Computed values

Crystal, Symmetry, Case, Method, Lowest optical phonon at the zone centre (negative if imaginary) [cm⁻¹]
B₆N₅P, "P-6m2, No. 187", -, MACE-MPA-0+D3(BJ) (machine-learned potential), -573.9
Au2NiSn, Fm-3m, -, MACE-MPA-0 (machine-learned potential), 73.36
zincblende TaC, -, +6.75% shear strain between [001] and [110], DFT (PBE), 614.7
MoP, "P-6m2, No. 187", "-2.4% biaxial strain in the (0001) plane, other dimensions held", DFT (PBE), 420.2